Calculated properties

When PtSiS [P2_13] is calculated with DFT-HSE06, the calculated least direct gap is 2.23 eV.

We ran DFT-r2SCAN on aluminum (Al) [Fm-3m] and found that its shear modulus is 42 GPa and its Young's modulus is 110 GPa. Experiment gives it a shear modulus of 27 GPa (fcc) and a Young's modulus of 70 GPa (bulk).

We ran DFT-r2SCAN on SbAs3O6 [P2_1] and found that its shear modulus is 13 GPa and its Young's modulus is 30 GPa.

We ran r2SCAN+rVV10 on HgGa2 [P-3m1] and found that its formation energy is 0.11 eV per atom.

We ran DFT-r2SCAN on CaY2Ni2 [R-3m] and found that its net magnetic moment is 0.00 μB per atom.

When AlGeTe [R-3m] is calculated with r2SCAN+rVV10, the volume is 28.1 Å³ per atom.

We ran Boltzmann equation in PET-MAD, on a structure that the potential relaxed and DFT didn't on CsCdGaTe3 [C2/c] (temperature: 300) and found that its mean lattice thermal conductivity at 300 K by the Boltzmann equation in a learned potential is 0.48 W/(m K), its lattice thermal conductivity in its best direction at 300 K by the Boltzmann equation in a learned potential is 0.58 W/(m K), its lattice thermal conductivity in its worst direction at 300 K by the Boltzmann equation in a learned potential is 0.28 W/(m K), its ratio of the best direction's lattice thermal conductivity to the worst's at 300 K by the Boltzmann equation in a learned potential is 2.07, its mean lattice thermal conductivity with one isotope of each element at 300 K by the Boltzmann equation in a learned potential is 0.49 W/(m K) and its mean width of the phonons, as a share of their frequency, at 300 K by the Boltzmann equation in a learned potential is 3.31 %.

When ScAlTiO5 [Pnma] is calculated with r2SCAN, harmonic, the lowest optical phonon at Γ (negative if imaginary) by r2SCAN is 96 cm⁻¹, the highest phonon at Γ without the LO shift by r2SCAN is 938 cm⁻¹, the lowest phonon among the waves that double the cell (negative if imaginary) by r2SCAN is 63 cm⁻¹, the most imaginary phonon (negative, or 0 if there is none) by r2SCAN is 0 cm⁻¹, the top of the phonon spectrum by r2SCAN is 949 cm⁻¹ and the mean phonon frequency by r2SCAN is 417 cm⁻¹.